Computed values

## reaction Cu(hfac)2(g) → Cu(s) + 11/2 C(s) + 5/2 CF4(g) + 2 CO2(g) + 2 HF(g), hfac: hexafluoroacetylacetonate
r2SCAN+rVV10//rev-vdW-DF2 results
remark: this method missed its lab check, putting depositions too far uphill
ZPE-uncorrected reaction energy (electronic energies only): -4.57 eV
ΔG at 200 °C with each gas at 1 bar: -8.49 eV
ΔG at 300 °C with each gas at 1 bar: -9.24 eV
ΔG at 400 °C with each gas at 1 bar: -9.98 eV

## initially bare α-Al2O3(1-102), after replacing 0.8 O per nm² by 2 Br each, 1.22 nm² cell
r2SCAN+rVV10 results
back bonds broken per computational cell: 0

## MgSe4Zn3 (space group P-43m), substitutional Hf on the Zn site, atomically ordered alloy
DD-RSH-CAM results
ZPL energy for hole capture by the +1 charge state: 2.18 eV
relaxation energy for hole capture in charge state +1: 0.38 eV
average phonon energy for hole capture in charge state +1: 27 meV
lower-bound Huang-Rhys factor for capture of a hole by the defect with charge +1: 14.1
classical energy barrier for hole capture by multiphonon emission at charge +1: 2.09 eV
photoluminescence peak energy for radiative recombination of a valence-band hole with the defect in charge state +1: 1.79 eV

## a-In–Ga–Zn–O with cation ratio In:Ga:Zn = 10:1:1, O atom (neighbours In at 2.07 Å (which has 5 O), In at 2.08 Å (5 O), In at 2.17 Å (6 O); 2.62 Å from the defect) at an O vacancy (charge 0; the missing O was bonded to 3 In and 1 Zn; nearest metals In at 2.1 Å, In at 2.1 Å, Zn at 2.6 Å, In at 2.9 Å and Zn at 3.7 Å), 1 eV broadening, energies calibrated against the measured ZnO peak
r2SCAN with half a core hole results
remark: such values missed their lab check; a learned potential made the glass
X-ray absorption onset E_onset at the O K edge (0.25 Mb criterion): 530.99 eV
spectral centroid Ec of the oxygen K-edge absorption in the range 528 to 548 eV: 538.24 eV
X-ray absorption peak energy Ep (O K edge, 1st of 2 peaks): 533.0 eV
energy of the 2nd of 2 peaks in the O K-edge XANES: 539.0 eV